{"formula": "a Si dangling bond (backed by three O) near the interface of SiO2 on Si0.75Ge0.25(001) strained to Si", "case": "3.6 Å into the amorphous SiO2 from interface 2, total charge 0, reaction: Si-H + H2S → Si-SH + H2", "xc": "HISS", "remark": "one path at one site in one model; the products have a lower arrangement; not checked against measurements", "energy of the final state relative to the neutral passivated site alone and H2S in the gas [eV]": 0.10}